According to r2SCAN, NiPd2Bi4 [C2/m] has a Pd quadrupolar coupling magnitude of 49.2 MHz and a highest-frequency Pd NQR line of 14.8 MHz. According to r2SCAN+U+rVV10, RbAgMnBr6 [P312] has a Br quadrupolar coupling magnitude of 217 MHz and a highest-frequency Br NQR line of 118 MHz. According to r2SCAN, BaEuSn [Pnma, no. 62] has a Eu quadrupolar coupling magnitude of 63.7 MHz, a highest-frequency Eu NQR line of 19.1 MHz, a Sn-site Vzz of -1.76 ×10²¹ V/m² and a Sn-site field-gradient asymmetry parameter of 0.88. According to r2SCAN, Al4NiSr [Cmcm, no. 63] has a Ni quadrupolar coupling magnitude of 5.05 MHz and a highest-frequency Ni NQR line of 2.73 MHz. According to r2SCAN, MoNb2V3 [R-3m, no. 166] has a V quadrupolar coupling magnitude of 1.82 MHz, a highest-frequency V NQR line of 0.383 MHz, a Mo-site Vzz of 13.9 ×10²¹ V/m², a Mo-site field-gradient asymmetry parameter of 0.00, a Mo quadrupolar coupling magnitude of 7.41 MHz and a highest-frequency Mo NQR line of 2.22 MHz. At the r2SCAN+rVV10 level, CsH2TeCl8 [P-1] shows a H quadrupolar coupling magnitude of 0.156 MHz, a highest-frequency H NQR line of 0.117 MHz, a Te-site Vzz of -3.09 ×10²¹ V/m² and a Te-site field-gradient asymmetry parameter of 0.96. According to r2SCAN+rVV10, Cl6RbSbSr [P312, no. 149] has a Sr quadrupolar coupling magnitude of 18.0 MHz, a highest-frequency Sr NQR line of 2.99 MHz, a Sb-site Vzz of 0.24 ×10²¹ V/m², a Sb-site field-gradient asymmetry parameter of 0.00, a Sb quadrupolar coupling magnitude of 3.16 MHz and a highest-frequency Sb NQR line of 0.948 MHz. At the r2SCAN level, GeMnPdRh [I-4m2, no. 119] shows a Ge quadrupolar coupling magnitude of 3.95 MHz and a highest-frequency Ge NQR line of 0.658 MHz. At the r2SCAN level, Lu3Mg2CrS8 [R-3m] shows a Mg quadrupolar coupling magnitude of 0.442 MHz, a highest-frequency Mg NQR line of 0.133 MHz, a Cr-site Vzz of 0.69 ×10²¹ V/m², a Cr-site field-gradient asymmetry parameter of 0.00, a Cr quadrupolar coupling magnitude of 2.49 MHz and a highest-frequency Cr NQR line of 1.24 MHz. At the r2SCAN+U level, Br4Cl2PuRb2 [C2/m, no. 12] shows a Br quadrupolar coupling magnitude of 82.4 MHz, a highest-frequency Br NQR line of 41.5 MHz, a Cl-site Vzz of 5.17 ×10²¹ V/m², a Cl-site field-gradient asymmetry parameter of 0.36, a Cl quadrupolar coupling magnitude of 10.2 MHz and a highest-frequency Cl NQR line of 5.21 MHz. At the r2SCAN level, CuHfRhZn [I-4m2, no. 119] shows a Zn quadrupolar coupling magnitude of 0.363 MHz and a highest-frequency Zn NQR line of 0.109 MHz. At the r2SCAN level, PbFCl-type ClFSr shows a Cl quadrupolar coupling magnitude of 3.07 MHz, a highest-frequency Cl NQR line of 1.54 MHz, a F-site Vzz of 0.30 ×10²¹ V/m² and a F-site field-gradient asymmetry parameter of 0.00. At the r2SCAN+rVV10 level, BNiSe3 [C2/m, no. 12] shows a B quadrupolar coupling magnitude of 1.45 MHz and a highest-frequency B NQR line of 0.724 MHz. At the r2SCAN level, Cs2O8PdS2 [P-1, no. 2] shows a S quadrupolar coupling magnitude of 5.01 MHz and a highest-frequency S NQR line of 2.73 MHz. According to r2SCAN+U, AgCoF6Fr2 [Immm, no. 71] has a Co quadrupolar coupling magnitude of 222 MHz and a highest-frequency Co NQR line of 47.5 MHz. At the r2SCAN level, PdZnZr6 [I4/mmm, no. 139] shows a Zn quadrupolar coupling magnitude of 12.4 MHz and a highest-frequency Zn NQR line of 3.71 MHz. According to r2SCAN, Na3S8Sc3Ti [R-3m, no. 166] has a Sc quadrupolar coupling magnitude of 2.34 MHz, a highest-frequency Sc NQR line of 0.488 MHz, a Ti-site Vzz of -0.071 ×10²¹ V/m², a Ti-site field-gradient asymmetry parameter of 0.00, a Ti quadrupolar coupling magnitude of 0.423 MHz and a highest-frequency Ti NQR line of 0.091 MHz. According to r2SCAN+rVV10, Bi2Nb3Se6 [P63/mcm] has a Nb quadrupolar coupling magnitude of 43.4 MHz and a highest-frequency Nb NQR line of 7.20 MHz. According to r2SCAN, Ba2Mn2N6Pu [R-3m, no. 166] has a Mn quadrupolar coupling magnitude of 51.8 MHz, a highest-frequency Mn NQR line of 15.5 MHz, a N-site Vzz of 3.20 ×10²¹ V/m², a N-site field-gradient asymmetry parameter of 0.44, a N quadrupolar coupling magnitude of 1.58 MHz and a highest-frequency N NQR line of 1.36 MHz. According to r2SCAN, Li2PaNpO6 [R-3] has an O quadrupolar coupling magnitude of 0.974 MHz and a highest-frequency O NQR line of 0.291 MHz. According to r2SCAN, AgCaSr2 [Cmcm, no. 63] has a Ca quadrupolar coupling magnitude of 1.33 MHz, a highest-frequency Ca NQR line of 0.280 MHz, an Ag-site Vzz of -3.40 ×10²¹ V/m² and an Ag-site field-gradient asymmetry parameter of 0.89. At the r2SCAN level, Al3Be2Hf3Ni [P-62m, no. 189] shows a Ni quadrupolar coupling magnitude of 7.98 MHz, a highest-frequency Ni NQR line of 3.99 MHz, a Be-site Vzz of -0.26 ×10²¹ V/m², a Be-site field-gradient asymmetry parameter of 0.00, a Be quadrupolar coupling magnitude of 0.332 MHz and a highest-frequency Be NQR line of 0.166 MHz. According to r2SCAN+rVV10, Br2S2Th [C2/m, no. 12] has a Br quadrupolar coupling magnitude of 68.7 MHz and a highest-frequency Br NQR line of 37.4 MHz. At the r2SCAN level, In2MgNi9 [R-3m, no. 166] shows an In quadrupolar coupling magnitude of 85.1 MHz and a highest-frequency In NQR line of 14.2 MHz.